Computed values

Formula	Space group	Functional	Density of states within about 0.4 eV of the Fermi level [states/eV per atom]
Au2AgIn3Sn6	Cm	vdW-DF-cx	0.414